A15 Ti3Ir [Pm-3n], (210) surface; DFT-PBEsol; surface energy σ: 2.3 J m⁻²